{"compound": "CH3NH2 adsorbed on Cu(111)", "method": "RPBE//rev-vdW-DF2", "remark": "the same calculation in rev-vdW-DF2 missed its lab check", "adsorption energy E_ads (negative = bound) [eV]": -0.20, "formation energy (gas-phase references: CH₄, NH₃, H₂) [eV]": 0.96}
{"compound": "SiH4 adsorbed on 4H-SiC(0001), with one H on each top Si atom", "system": "coverage 1.02 per nm², intact", "method": "HSE06-D3//r²SCAN+rVV10", "remark": "not checked against measurements", "adsorption energy (negative if bound) [eV]": -0.21}
{"compound": "HexSH adsorbed on amorphous SiO2 with 4.1 OH per nm²", "system": "0.69 intact molecules per nm²", "method": "HSE06-D3//r²SCAN+rVV10", "remark": "the same calculation in r2SCAN+rVV10 missed its lab check; one small patch, and a learned potential made the glass; the surface is metastable, as it has a lower form", "adsorption energy (negative if bound) [eV]": -1.17}
{"compound": "H₂ on acac-precovered Ru(0001) (2.5 acac/nm²)", "system": "1.59 nm² cell, acac: acetylacetonate", "method": "RPBE//rev-vdW-DF2", "remark": "the same calculation in rev-vdW-DF2 missed its lab check on clean surfaces", "adsorption energy E_ads (negative = bound) [eV]": -0.47}
{"compound": "Mo(C₆H₆)₂/hydroxylated m-ZrO₂(-111), bridging OH density 4.5 nm⁻²", "system": "0.75 intact molecules per nm²", "method": "rev-vdW-DF2//r²SCAN+rVV10", "remark": "not checked against measurements", "adsorption energy (negative if bound) [eV]": -0.74}
{"compound": "SiH2(NEt2)2 adsorbed on bare MgO(100)", "system": "0.57 intact molecules per nm²", "method": "r²SCAN+rVV10", "remark": "not checked against measurements", "adsorption energy (negative if bound) [eV]": -1.89}
{"compound": "hexafluorobutadiene adsorbed on Si(111), with one H on each top Si atom", "system": "0.87 intact molecules per nm²", "method": "HSE06-D3//r²SCAN+rVV10", "remark": "not checked against measurements", "adsorption energy (negative if bound) [eV]": -0.30}
{"compound": "SiMe3(OMe) adsorbed on hydroxylated α-Al2O3(0001), with 15.3 bridging OH per nm²", "system": "0.73 intact molecules per nm²", "method": "rev-vdW-DF2//r²SCAN+rVV10", "remark": "not checked against measurements", "adsorption energy (negative if bound) [eV]": -0.66}
{"compound": "adsorbed CH₃CH₂OH on Ni(111)", "method": "r²SCAN+rVV10//rev-vdW-DF2", "remark": "the same calculation in rev-vdW-DF2 missed its lab check", "adsorption energy E_ads (negative = bound) [eV]": -0.83, "formation energy (gas-phase references: CH₄, H₂O, H₂) [eV]": 1.01}
{"compound": "atomic H adsorbed on Ge(100)-(2×1), with one SH and one H on each dimer, and every SH on the same side of the row", "system": "coverage 0.78 per nm²", "method": "r²SCAN+rVV10", "remark": "not checked against measurements; a bond of the surface opens", "adsorption energy (negative if bound) [eV]": -1.53, "adsorption energy with respect to 1/2 H₂(g) [eV]": 0.80}
{"compound": "acetone adsorbed on bare α-MoO3(010)", "system": "0.77 intact molecules per nm²", "method": "RPBE-D3//r²SCAN+rVV10", "adsorption energy (negative if bound) [eV]": -0.36}
{"compound": "trimethylaluminum (TMA) adsorbed on clean Mo(110)", "system": "0.89 intact molecules per nm²", "method": "r²SCAN+rVV10", "remark": "this method missed its lab check; counts from the monomer, though the vapour can be largely dimers; at best metastable, as a reacted form is lower in r2SCAN+rVV10", "adsorption energy (negative if bound) [eV]": -2.15}